First-principles data

* reaction Ni(Me-amd)2(g) + 2 Al(CH3)3(g) → NiAl(s) + Al(Me-amd)(CH3)2(g) + CH3NC(CH3)NCH2(g) + 1/2 H2(g) + 4 CH3(g), Me-amd: N,N'-dimethylacetamidinate: ωB97M-V with measured sublimation enthalpies and rev-vdW-DF2's formation energy of the solid (remark: this method missed its lab check) ΔH(298 K) of reaction 4.26 eV
* reaction Ru(acac)3(g) + 27/10 SiH4(g) → Ru(s) + 27/10 SiH3OC(CH3)(CHC(CH3)(O))(g) + 3/10 CO2(g) + 6/5 CH4(g), acac: acetylacetonate: ωB97M-V with measured sublimation enthalpies (remark: this method missed its lab check) ΔH(298 K) of reaction -3.03 eV
* reaction Ni(iPr-amd)2(g) + 1/3 Si3H8(g) → NiSi(s) + 2 CH3CH(CH3)NCHCH3(g) + 4/3 CH3CCH(g) + 2 HCN(g) + 11/3 H2(g), iPr-amd: N,N'-diisopropylacetamidinate: ωB97M(2) with measured sublimation enthalpies and rev-vdW-DF2's formation energy of the solid (remark: the same calculation in ωB97M-V missed its lab check) ΔH(298 K) of reaction 4.63 eV
* reaction Cu(acac)2(g) + 2/3 NH3(g) → Cu(s) + 2 CH3CCH(g) + 2 CH2CO(g) + 1/3 N2(g) + 2 H2O(g), acac: acetylacetonate: ωB97M(2) with measured sublimation enthalpies (remark: the same calculation in ωB97M-V missed its lab check) ΔH(298 K) of reaction 5.31 eV
* reaction Ti(CH3)2Cp2(g) + 17 AlH(CH3)2(g) → Al3Ti(s) + 2 AlCp(g) + 12 Al(CH3)3(g) + 17/2 H2(g): ωB97M(2) with measured sublimation enthalpies and rev-vdW-DF2's formation energy of the solid (remark: the same calculation in ωB97M-V missed its lab check) ΔH(298 K) of reaction -5.67 eV
* reaction Rh(EtCp)(CO)2(g) + 5/14 CH3CH(CH3)OH(g) → Rh(s) + 5/7 cyclo[C(CHCH3)CHCHCHCH](g) + 5/14 CH3C(CH2)OH(g) + 2 CH2CO(g): ωB97M(2) with measured sublimation enthalpies (remark: the same calculation in ωB97M-V missed its lab check) ΔH(298 K) of reaction 3.30 eV
* conversion of WBr5(g) + 5/4 SiH4(g) into W(s) + 5/4 SiBr4(g) + 5/2 H2(g): ωB97M(2) with measured sublimation enthalpies (remark: the same calculation in ωB97M-V missed its lab check) ΔH(298 K) of reaction -3.07 eV
* reaction Ti(N(CH3)2)3Cp(g) + 2 SiH4(g) → TiSi2(s) + C2H4(g) + 3 HCN(g) + 6 CH4(g): CCSD(T) with measured sublimation enthalpies and rev-vdW-DF2's formation energy of the solid ΔH(298 K) of reaction -0.68 eV
* reaction Cu(hfac)2(g) + 2 Al(CH3)3(g) + 21/2 H2(g) → CuAl(s) + Al(hfac)(CH3)2(g) + CH3CCH(g) + C2H4(g) + 4 CH4(g) + 2 H2O(g) + 6 HF(g), hfac: hexafluoroacetylacetonate: ωB97M-V with measured sublimation enthalpies and rev-vdW-DF2's formation energy of the solid (remark: this method missed its lab check) ΔH(298 K) of reaction -8.00 eV
* deposition of WSi$_{2}$(s) from WCl$_{6}$(g) and 5/2 Si$_{2}$H$_{6}$(g), releasing 3 SiCl$_{2}$(g) and 15/2 H$_{2}$(g): CCSD(T) with measured sublimation enthalpies and rev-vdW-DF2's formation energy of the solid ΔH(298 K) of reaction -2.18 eV
* the reaction NiCl2(g) + SiH(CH3)3(g) → Ni(s) + SiCl(CH3)3(g) + HCl(g): CCSD(T) with measured sublimation enthalpies ΔH(298 K) of reaction -2.22 eV
* Mo(C$_{6}$H$_{6}$)$_{2}$(g) + 2 SiH$_{3}$CH$_{3}$(g) -> MoSi$_{2}$(s) + 2 C$_{6}$H$_{6}$(g) + C$_{2}$H$_{4}$(g) + 4 H$_{2}$(g): ωB97M-V with measured sublimation enthalpies and rev-vdW-DF2's formation energy of the solid (remark: this method missed its lab check) ΔH(298 K) of reaction -2.06 eV
* Mo(C$_{6}$H$_{6}$)$_{2}$(g) + 6 NH$_{3}$(g) → Mo(s) + C$_{6}$H$_{6}$(g) + 6 HCN(g) + 9 H$_{2}$(g): ωB97M(2) with measured sublimation enthalpies (remark: the same calculation in ωB97M-V missed its lab check) ΔH(298 K) of reaction 9.19 eV
* reaction CoCp(CO)2(g) + 2 Al(C2H5)3(g) → CoAl(s) + AlCp(g) + 4 C2H4(g) + 2 C2H6(g) + 2 CO(g) + H2(g): ωB97M-V with measured sublimation enthalpies and rev-vdW-DF2's formation energy of the solid (remark: this method missed its lab check) ΔH(298 K) of reaction 1.33 eV
* reaction TaH3Cp2(g) + 2/3 Si3H8(g) → TaSi2(s) + 2 CpH(g) + 19/6 H2(g): CCSD(T) with measured sublimation enthalpies and rev-vdW-DF2's formation energy of the solid ΔH(298 K) of reaction -0.93 eV
* the reaction Pt(CH2CHCH2)2(g) + 6 (CH3)2NNH2(g) → Pt(s) + 6 CH3NCH2(g) + 6 HCN(g) + 11 H2(g): ωB97M(2) with measured sublimation enthalpies (remark: the same calculation in ωB97M-V missed its lab check) ΔH(298 K) of reaction 6.50 eV
* the reaction Ir(MeCp)(chd)(g) + 6 HCOOH(g) → Ir(s) + C6H6(g) + 12 CO(g) + 21/2 H2(g), chd: 1,3-cyclohexadiene: CCSD(T) with measured sublimation enthalpies ΔH(298 K) of reaction 8.29 eV
* reaction 2 Co(EtCp)2(g) + SiHCl3(g) → Co2Si(s) + 11/3 cyclo[C(CHCH3)CHCHCHCH](g) + 7/6 C2H4(g) + 3 HCl(g): ωB97M(2) with measured sublimation enthalpies and rev-vdW-DF2's formation energy of the solid (remark: the same calculation in ωB97M-V missed its lab check) ΔH(298 K) of reaction 7.55 eV
* reaction Co(acac)3(g) + 2/3 Si3H8(g) → CoSi2(s) + 3 CH3CCH(g) + 6 CO(g) + 43/6 H2(g), acac: acetylacetonate: ωB97M-V with measured sublimation enthalpies and rev-vdW-DF2's formation energy of the solid (remark: this method missed its lab check) ΔH(298 K) of reaction 9.22 eV
* reaction Ru(acac)2(CO)2(g) + 11/6 SiH3Cl(g) → RuSi(s) + 1/6 SiHCl3(g) + 2 CH3CHO(g) + 4/3 CH3CCH(g) + 2/3 SiCl2(g) + 4 CO(g) + 3 H2(g), acac: acetylacetonate: ωB97M-V with measured sublimation enthalpies and rev-vdW-DF2's formation energy of the solid (remark: this method missed its lab check) ΔH(298 K) of reaction 5.23 eV
* reaction 2 Co(tmeda)Cl2(g) + 13 AlH3(N(CH3)3)(g) → Co2Al9(s) + 4 AlCl(g) + 13 N(CH3)3(g) + 4 C2H4(g) + 4 HCN(g) + 51/2 H2(g), tmeda: tetramethylethylenediamine: ωB97M-V with measured sublimation enthalpies and rev-vdW-DF2's formation energy of the solid (remark: this method missed its lab check) ΔH(298 K) of reaction 11.22 eV
* reaction 31 NiCp(NO)(g) + 31 SiHCl3(g) + 105 H2(g) → Ni31Si12(s) + 31 CpH(g) + 19 SiCl2(g) + 55 HCl(g) + 31 NH3(g) + 31 H2O(g): ωB97M-V with measured sublimation enthalpies and rev-vdW-DF2's formation energy of the solid (remark: this method missed its lab check) ΔH(298 K) of reaction -92.10 eV
* growth of solid Mo$_{5}$Si$_{3}$ from vapor-phase reactants (5 MoOCl$_{4}$ + 13 SiH$_{4}$ → Mo$_{5}$Si$_{3}$ + 5 SiCl$_{4}$↑ + 5 SiO↑ + 26 H$_{2}$↑): CCSD(T) with measured sublimation enthalpies and rev-vdW-DF2's formation energy of the solid ΔH(298 K) of reaction -17.82 eV
* gas–solid reaction TiI4(g) + SiCl4(g) + 4 H2(g) -> TiSi(s) + 4 HCl(g) + 4 HI(g): ωB97M(2) with measured sublimation enthalpies and rev-vdW-DF2's formation energy of the solid (remark: the same calculation in ωB97M-V missed its lab check) ΔH(298 K) of reaction 5.55 eV